DFT results

methyl-terminated OSG (SiCOH) with Me/Si ≈ 0.33 (Si30C10O55H30 cell), reaction Si-CH3 + HBr → Si-Br + CH4 of one molecule with one Si-CH3 bond, at one 1.83 Å bond picked for a low transition state, with the attacked Si bonded to 3 O and 1 C, and the leaving C to 3 H and 1 Si at angles of 110°, 110° and 112° to the bond | transition-state theory on r2SCAN+rVV10 (remark: not checked against measurements; the glass is a bond-switching model; no tunnelling or back reaction) | common logarithm of the preexponential factor A in s⁻¹ (T = 900 °C, zero-point contribution included): 12.1
a-GeS2, reaction Ge-S + NH3 → Ge-NH2 + H-S of one molecule with one Ge-S bond, at one 2.14 Å bond picked for a low transition state, with the attacked Ge bonded to 3 S, and the leaving S to 2 Ge at an angle of 100° to the bond | transition-state theory on r2SCAN+rVV10 (remark: not checked against measurements; a learned potential made the glass; the attacked bond doesn't fully break; no tunnelling or back reaction) | common logarithm of the preexponential factor A in s⁻¹ (T = 25 °C, zero-point contribution included): 15.3 | log₁₀ of the elementary-step rate constant in s⁻¹ once the molecule has reached the bond, at 400 °C: 1.4 | log10 of the reaction rate per bond in s⁻¹ at 400 °C, in equilibrium with the gas at 1 bar: 1.4 | common logarithm of the preexponential factor A in s⁻¹ (T = 400 °C, zero-point contribution included): 13.9 | log₁₀ of the elementary-step rate constant in s⁻¹ once the molecule has reached the bond, at 900 °C: 6.4 | log10 of the reaction rate per bond in s⁻¹ at 900 °C, in equilibrium with the gas at 1 bar: 6.1
amorphous hydrogenated silicon carbide (a-SiC:H) containing 42 at.% hydrogen (Si40C44H60 model), reaction Si-CH3 + H2S → Si-SH + CH4 of one molecule with one Si-CH3 bond, at one 1.87 Å bond picked for a low transition state, with the attacked Si bonded to 1 H and 3 C, and the leaving C to 3 H and 1 Si at angles of 107°, 112° and 114° to the bond | transition-state theory on r2SCAN+rVV10 (remark: not checked against measurements; the glass is a bond-switching model; no tunnelling or back reaction) | common logarithm of the preexponential factor A in s⁻¹ (T = 25 °C, zero-point contribution included): 13.8 | log₁₀ of the elementary-step rate constant in s⁻¹ once the molecule has reached the bond, at 400 °C: -0.6 | log10 of the reaction rate per bond in s⁻¹ at 400 °C, in equilibrium with the gas at 1 bar: -8.5 | common logarithm of the preexponential factor A in s⁻¹ (T = 400 °C, zero-point contribution included): 13.8 | log₁₀ of the elementary-step rate constant in s⁻¹ once the molecule has reached the bond, at 900 °C: 5.6 | log10 of the reaction rate per bond in s⁻¹ at 900 °C, in equilibrium with the gas at 1 bar: -2.1